DFT results

When a Zn atom (bonded to 4 O; 3.82 Å from the defect) at an O vacancy holding two H (charge 0; as two H on metals; the missing O was bonded to 1 Ga and 3 Zn; nearest metals Zn at 2.0 Å, Ga at 2.2 Å, Zn at 2.3 Å, Zn at 2.3 Å and Ga at 3.3 Å) in amorphous GaZnO_x (Ga/Zn = 1/2) is calculated with HSE06 on r2SCAN geometries (remark: such values missed their lab check; a learned potential made the glass), the ⁶⁷Zn NQCC (C_Q) is -17.4 MHz. We ran hybrid DFT (HSE06) on a Si dangling bond (backed by three Si) with added S near the interface of SiO2 on Si0.75Ge0.25(001) strained to Si (distance from interface 2 into the Si0.75Ge0.25: 0.8 Å) (remark: one site in one model; the passivant also bonds to other atoms; the defect moves or rebonds away from this site) and found that its total spin magnetisation in charge state +1 is 0.00 μB, its S–Si bond length, the shortest bond of the S atom, in charge state +1 is 2.145 angstrom and its IAO partial charge on S (charge state +1) is -0.38 e. We ran optB88-vdW//rev-vdW-DF2 on the reaction Ir(CH2CHCHCH2)(Cp)* → Ir(cyclo[CCHCHCHCH])(CH2CHCHCH2)* + H* on Ir(100) (remark: this method puts whole depositions too far uphill; an adsorbate's ring lies on the surface, and has nearly left its metal) and found that its Δ_rE for separately adsorbed species is -4.12 eV. When c-SrTiO3:Nb (Pm-3m) with Nb_Ti on 12.5% of Ti sites, 2.1×10²¹ cm⁻³ (periodic neutral impurities, r2SCAN lattice of the undoped host, spin-orbit coupling neglected) is calculated with TASK on r2SCAN geometries (remark: not checked against measurements; forms that distort the whole host were lower), the Fermi level referenced to the CBM in the charged, jellium-compensated undoped cell with as many conduction electrons is 0.210 eV. We ran LAK on r2SCAN geometries on the metal atom (of those within 4 Å) whose 1s level changes most at interstitial H (charge +1) in amorphous In-Ga-Zn oxide (In:Ga:Zn = 3:1:2) (remark: such values missed their lab check; a learned potential made the glass; some sites include a lasting rearrangement of the glass) and found that its magnitude of the ⁶⁷Zn quadrupole coupling constant C_Q, averaged over 11 sites where the metal is Zn is 22.3 MHz, its min abs(C_Q) of ⁶⁷Zn over 11 sites where the atom is Zn is 8.2 MHz, its 11-site maximum of the magnitude of C_Q = eQV_zz/h for Zn-67 where the atom in question is Zn is 28.1 MHz, its 1σ variation over 11 Zn sites in the unsigned ⁶⁷Zn NMR quadrupolar coupling C_Q is 5.8 MHz, its mean ⁶⁷Zn abs(C_Q), 7 sites bonded to 4 O is 24.0 MHz and its mean ⁶⁷Zn abs(C_Q), 4 sites bonded to 5 O is 19.1 MHz. When a shorted capacitor of polar (Pca21) Hf0.5Zr0.5O2 (001) between TiN(110) electrodes (8 cation planes thick, ordered alloy, rock-salt TiN strained to fit the film, abrupt single-domain model, polarization counted from cubic fluorite) is calculated with PBEsol with a finer k-mesh on r2SCAN+rVV10 geometries (remark: the same calculation in r2SCAN+rVV10 missed its lab check; includes any change in the interface's bonding), the Δφ_Bn on switching P from pointing toward the electrode to pointing away from it is 1.30 eV. We ran hybrid DFT (HSE06) on a defect pair of a Zr substitutional on Sc and the O vacancy in cubic scandia [Ia-3] (most favourable atomic arrangement for each defect charge) (remark: not checked against measurements) and found that its Ω_rel for q = -1 with E_F at the valence-band maximum is 4.0 Å3, its Ω_rel for q = -1 with E_F at the conduction-band minimum is 2.7 Å3, its lowest (most negative or least positive) strain derivative of the formation energy among defect orientations, (001) biaxial tension, charge state -1, Fermi level at the valence band maximum is -71 meV/%, its max. slope of formation energy vs. (001) biaxial tensile strain across orientational variants of the defect, q = -1, E_F = VBM is -17 meV/%, its strain derivative of the defect formation energy for uniaxial stress along [110] (tensile strain positive), charge state -1, E_F at the VBM, minimum over defect orientations is -41 meV/% and its strain coefficient of the formation energy (tension positive) for uniaxial loading along [110] with free lateral relaxation, most positive over orientations, charge -1, Fermi level at E_V is -5 meV/%. We ran DFT (r2SCAN) on an unsupported 0.72-nm-thick nanosheet with (100) faces, made of ditantalum silicide [I4/mcm] (7 atomic layers, Si-terminated on both sides, T = 300 K, transport along [001], projected onto atomic spheres) and found that its fraction of the ballistic conductance carried by layer 1 from the top (Si) is 6.1 %, its fraction of the ballistic conductance carried by layer 2 from the top (Ta) is 24.9 %, its fraction of the ballistic conductance carried by layer 3 from the top (Ta) is 18.0 % and its fraction of the ballistic conductance carried by layer 4 from the top (Si) is 2.1 %. When Mg substituting for Si at the (011) twin boundary in MnP-type NiSi (1.51 solute atoms per nm²) is calculated with DFT (r2SCAN) (remark: the solute's site lies off the boundary plane), the shortest Mg–Ni interatomic distance is 2.44 angstrom, the shortest Mg–Si interatomic distance is 2.73 angstrom, the QTAIM (Bader) atomic charge of the Mg solute is 1.58 e and the expansion normal to the boundary relative to the clean boundary is 0.05 angstrom. We ran DFT (r2SCAN) on polar orthorhombic (Pca21) ZrO2 with Se on 3.12% of the anion sites (stress-free, Zr32O62Se2 cell, lowest unconstrained path found for polarization reversal in 32 formula units) (remark: not checked against measurements) and found that its barrier height for polarization switching is 23.4 meV per formula unit. We ran r2SCAN on r2SCAN+rVV10 geometries on a surface O atom (bonded to 3 Al; accepting an H bond from O; 2.4 Å below the adsorbate-free surface's top heavy atom) beside intact adsorbed pyridine on OH-terminated α-Al2O3(0001) with terminal and bridging OH densities of 5.1 and 5.1 nm⁻², respectively (surface coverage 0.73 nm⁻²) (remark: a bond of the surface opens) and found that its ground-state Bader charge of O is -1.63 e and its q_Bader(O) with the core hole (hole charge included) is -0.93 e. When the ligand redistribution SnH2(CH3)2(g) + SiH4(g) → SnH3(CH3)(g) + SiH3CH3(g) is calculated with transition-state theory with Eckart tunneling on ωB97M-V//ωB97X-D3(BJ) (remark: not checked against measurements), the base-10 logarithm of the high-pressure-limit probability of reaction per collision at 100 °C is -41.3, the base-10 logarithm of the high-pressure-limit probability of reaction per collision at 200 °C is -33.4, the base-10 logarithm of the high-pressure-limit probability of reaction per collision at 300 °C is -28.3 and the base-10 logarithm of the high-pressure-limit probability of reaction per collision at 400 °C is -24.6. We ran rev-vdW-DF2//r2SCAN+rVV10 on the ligand transfer O* + PF5 → O-PF4* + F*, which hands F to a top Sn atom (originally bonded to 5 O) on pristine rutile SnO2(110) (in-plane supercell area: 1.29 nm2) (remark: not checked against measurements; sensitive to the slab's thickness; the saddle may be that of another motion) and found that its intrinsic activation energy (relative to the adsorbed reactant) is 0.03 eV, its energy of the transition state relative to the isolated reactants is -1.35 eV, its activation energy of the reverse reaction is 0.06 eV and its effective activation energy E_a,eff (largest uphill climb from any state to a later one) is 0.03 eV. We ran DFT (r2SCAN) on the N interstitial in TiRu [Pm-3m] (most stable position, N coordination: 2 Ru + 4 Ti) and found that its N vibrational energy ħω (lowest of three modes, frozen host lattice) is 46 meV, its second-lowest of the three local vibrational mode energies of N (host atoms fixed) is 46 meV and its highest vibrational mode energy ħω of N (host atoms fixed) is 109 meV. When V_Ga near the interface of Si3N4 on polar Al0.25Ga0.75N surfaces (site 3.2 Å inside Al0.25Ga0.75N from interface 1, where the metal face (0001) of Al0.25Ga0.75N meets Si3N4, with 4 N nearest neighbours) is calculated with hybrid DFT (HSE06) (remark: one site in one model; this method missed its lab check), the ε(-1/-2) − E_VBM, a-Si3N4 is 1.13 eV, the E_CBM(a-Si3N4) − ε(-1/-2) is 3.31 eV, the energy of the -2/-3 transition level relative to the valence-band edge of Al0.25Ga0.75N is 2.37 eV, the (-2/-3) charge transition level below the CBM of Al0.25Ga0.75N is 1.35 eV, the ε(-2/-3) − E_VBM, a-Si3N4 is 1.59 eV and the E_CBM(a-Si3N4) − ε(-2/-3) is 2.85 eV. When an In atom (bonded to 5 O; 3.26 Å from the defect) at an O vacancy (charge 0; the missing O was bonded to 1 In and 3 Zn; nearest metals Zn at 1.6 Å, In at 1.6 Å, Zn at 2.2 Å, Zn at 2.8 Å and In at 3.3 Å) in amorphous In-Zn oxide (In:Zn = 1:2) is calculated with DFT (r2SCAN) (remark: not checked against measurements; a learned potential made the glass; it may ionize in a larger cell; with the core hole its sign may differ), the In 1s XPS binding energy shift (initial-state approximation) referenced to the mean of all In sites in the defect-free film is 0.19 eV and the In 1s binding energy shift in the initial-state approximation, relative to the same atom without the defect is 0.04 eV. We ran TASK on r2SCAN+rVV10 geometries on the Mo/o-ZrO2/Mo stack in short circuit ((001)-oriented Pca2_1 film, (110)-oriented metal) (8 cation planes thick, bcc Mo strained to fit the film, abrupt single-domain model, polarization counted from cubic fluorite, with 1/2 O removed and 1/2 N added for each outermost cation at its top interface) (remark: not checked against measurements; such voltages were far off in lab checks, mostly with the wrong sign) and found that its built-in potential V_bi (n-type Schottky barrier at the top electrode minus that at the bottom, at D = 0) is -0.51 V. We ran ωB97M-V/SMD//B3LYP-D4 with no outer waters on [Ag(CH2N5)(OH)]- (solvent: water) (linear, singlet, ligand bound by 1 ring N; ligand, in any protonation state: 5-aminotetrazolate) and found that its energy of the highest occupied molecular orbital is -8.619 eV, its E_LUMO (possibly a diffuse state) is 0.904 eV, its ΔE_solv (continuum model) is -265.8 kJ/mol and its dipole moment μ about the centre of mass is 6.75 D. When a defect pair of a Ca substitutional on Ga and a Ca substitutional on Ga in wurtzite gallium nitride [P63mc] (charge -1, spin 1/2, about Cs symmetry, nucleus: N with 2 Ga at 1.91 Å and 2 Ca at 2.24 to 2.29 Å, with the most spin) is calculated with r2SCAN on HSE06 geometries, the ¹⁴N NQCC is 4.73 MHz and the Voronoi atomic spin population ρ is 0.762 electrons. We ran harmonic transition-state theory on optB88-vdW//rev-vdW-DF2 on dissociation of adsorbed H2 into 2 adsorbed H on Rh(111) precovered with 2.5 MeCp per nm² (periodic surface cell of 1.57 square nanometres) (remark: the same calculation in rev-vdW-DF2 missed its lab check on clean surfaces' barriers; an adsorbed state may be short-lived; only a state on top of the layer, and a chemisorbed one may have been missed; it may split as it lands; no saddle, as the path falls straight to the products) and found that its log10(k_1/s⁻¹), forward step, T = 200 °C is 9.1, its log10(k_1/s⁻¹), forward step, T = 300 °C is 9.3 and its log10(k_1/s⁻¹), forward step, T = 400 °C is 9.4. We ran DFT-PBEsol on the Zn_2 cluster on a 1T-HfS2 monolayer (no chemical reaction with the support) (remark: the same calculation in r2SCAN+rVV10 missed its lab check) and found that its flat-lying to heaped or upright conversion energy is 0.01 eV. When N on O's site with added H near the interface of amorphous Al2O3 on β-Ga2O3(-201) (3.3 Å into the β-Ga2O3 from interface 1) is calculated with TASK (remark: one site in one model; shallow levels aren't counted; the passivant doesn't stay bonded at the defect; includes a wider rearrangement of the stack; a charge that is stable in HSE06 wasn't tried in r2SCAN; its depth differs with its charge), the equilibrium charge state for E_F at E_V of β-Ga2O3 is 5 e and the stable charge state q for E_F at conduction-band minimum of β-Ga2O3 is 0.00 e. When Cu(P(CH3)3)Cp adsorbed on Cu(111) is calculated with RPBE//rev-vdW-DF2 (remark: the same calculation in rev-vdW-DF2 missed its lab check), the formation energy (against Cu(P(CH3)3)Cp(g)) is 0.12 eV. We ran rev-vdW-DF2 on SiH4* → SiH3* + H* over Si-terminated NiSi2(111) in the presence of 7.8 CO per nm² (periodic surface cell of 1.15 square nanometres) (remark: this method missed its lab check on clean surfaces' barriers; the surface itself rearranges; the layer rearranges into a lower form than its reference; an adsorbed state may be short-lived; the layer has a lower arrangement that the search missed; counts from the reactant's rearranged layer; the top may be too high, as its layer is in a higher form than the reactant's; the layer is metastable; only an estimate, as no saddle converged) and found that its activation energy from the adsorbed reactant is 0.64 eV. We ran RPBE//rev-vdW-DF2 on the reaction SiH2I2* → SiHI2* + H* on Ru/Si-terminated CsCl-type RuSi(110) precovered with 14.4 Si per nm² (periodic surface cell of 0.97 square nanometres) (remark: not checked against measurements; the surface itself rearranges) and found that its Δ_rE for separately adsorbed species is -0.54 eV. We ran RPBE on rescaled r2SCAN geometries on an unsupported 1.1-nm-thick nanosheet with (100) faces, made of copper dialuminide [I4/mcm] (11-layer slab, Al-terminated on both sides, outermost Al–Al interlayer spacing 1.09 Å before relaxation, ordered Cl adlayer on the top surface at 3.5 atoms/nm²) (remark: not checked against measurements; partly reconstructed from the ideal cut) and found that its energy of adsorption per chlorine atom from 1/2 Cl2, negative when bound, neglecting zero-point vibrations is -2.41 eV. When ruthenium [Fm-3m] (relaxed [100] tensile loading at a fixed hydrostatic pressure of 4 GPa, with the pressurized crystal as the stress and strain reference) is calculated with DFT (r2SCAN) (remark: past the first instability in r2SCAN), the strain perpendicular to both the pulling direction and [010] at 7.5% axial extension is -2.1 %, the strain perpendicular to both the pulling direction and [010] at 10% axial extension is -2.6 %, the strain perpendicular to both the pulling direction and [010] at 12.5% axial extension is -3.1 %, the strain perpendicular to both the pulling direction and [010] at 15% axial extension is -3.6 %, the strain perpendicular to both the pulling direction and [010] at 17.5% axial extension is -4.1 % and the strain perpendicular to both the pulling direction and [010] at 20% axial extension is -4.5 %. When perovskite-phase BaTiO3 with Nd occupying 6 of the Ba sites and Al occupying 6 of the Ti sites in 8 formula units (one quasi-random cell, stress-free, space group Ama2) is calculated with r2SCAN+rVV10 (remark: not checked against measurements; 4f levels left out), the calculated band gap E_g is 3.02 eV. When the gas-phase dissociative ionization e⁻ + Ti(vinyl)(NMe2)3 → Ti(NMe2)3 + C2H3⁺ + 2 e⁻ is calculated with ωB97M-V//ωB97X-D3(BJ) (remark: not checked against measurements), the reaction threshold energy from thermochemistry at 0 K is 11.54 eV. We ran DFT (r2SCAN) on a defect pair of a Mo substitutional on In and interstitial O in bixbyite indium(III) oxide (charge +1, C1 symmetry, local vibrational mode: the 2nd highest of 6) and found that its fraction of the mode's kinetic energy on one O atom 2.40 Å from the defect O atom is 0.44, its fractional contribution of the defect's oxygen atom to the kinetic energy of the mode is 0.16, its fraction of the mode's kinetic energy on one O atom 2.50 Å from the defect O atom is 0.11, its fraction of the mode's kinetic energy on one O atom 2.31 Å from the defect O atom is 0.05, its fraction of the mode's kinetic energy on one O atom 2.58 Å from the defect O atom is 0.04 and its kinetic energy distribution (KED) fraction for one molybdenum atom 1.79 Å from the defect's oxygen is 0.04. We ran DFT-PBEsol on the band of the umbrella of CH3 bonded to Si (3 modes per cell) at the reacting site before the step O-SiMe3* + WF6 → O-WF5* + SiMe3F (earlier: SiMe3(NMe2) binds at O-H and loses NMe2 as HNMe2) on α-cristobalite SiO2(101) with a single-silanol density of 4.9 nm⁻² (slab model with a cell area of 1.6 nm²) (remark: not checked against measurements) and found that its infrared intensity I_⊥ (per cell, field perpendicular to the surface plane) is 21 km/mol. When S segregated to the coincidence interface between W(001) and TiN(001) (interfacial solute density of one atom per 0.80 nm², 8:9 surface cells in coincidence at 45°, TiN side strained by -0.2% and -0.2%) is calculated with DFT-PBEsol (remark: the same calculation in r2SCAN missed its lab check; an idealized interface, with no sites tried inside the TiN), the solute-induced change in the work of separation per solute atom in the Rice-Wang model, solute on the TiN side after fracture (negative = embrittling) is 0.83 eV.